Calculated properties

Within harmonic transition-state theory on RPBE//rev-vdW-DF2, the loss of one H atom from adsorbed CH₂OH to the Ru(101̄1) surface, leaving HCHO* and H* is found to have a log10(k_f/s⁻¹) at 200 °C of 8.1, a log10(k_f/s⁻¹) at 300 °C of 9.0, a log10(k_f/s⁻¹) at 400 °C of 9.6 and a 300 °C reverse rate constant per site at unit coverages, log10(k/s⁻¹) of 2.0.

Within harmonic transition-state theory on r²SCAN+rVV10//rev-vdW-DF2, breakdown of CCCCO already adsorbed on molybdenum (110) into CCC* and CO* (remark: the same calculation in rev-vdW-DF2 missed its lab check on barriers) is found to have a log10(k_f/s⁻¹) at 200 °C of 6.3, a log10(k_f/s⁻¹) at 300 °C of 7.6, a log10(k_f/s⁻¹) at 400 °C of 8.5 and a 300 °C reverse rate constant per site at unit coverages, log10(k/s⁻¹) of 2.3.